DFT results

- bare TiN(100) surface, surface Ti atom (bonded to 5 N, and to N of the adsorbate; level with the adsorbate-free surface's top heavy atom; one of 3 alike) beside intact adsorbed HfCp(NMe2)3, coverage 0.86 per nm²: PBEsol ΔSCF on r2SCAN+rVV10 geometries (remark: its lab check passed, but had no case like this) Ti 2p3/2 core-level shift with respect to the substrate line 0.13 eV
- bare, unpassivated (001) surface of the C54 polymorph of TiSi2, surface Ti atom (bonded to 8 Si, and to Cl and Si of the adsorbate; 0.1 Å above the adsorbate-free surface's top heavy atom; one of 2 alike) beside reacted Si2Cl6 (split into Cl2Si2 (on Si and Ti), 3 × Cl (on Ti) and Cl (on Si and Ti)), coverage 0.64 per nm²: RPBE ΔSCF on r2SCAN+rVV10 geometries (remark: its lab check passed, but had no case like this; the thin slab distorts; the surface is metastable, as it has a lower form; other products may be lower) Ti 2p3/2 core-level shift with respect to the substrate line 0.74 eV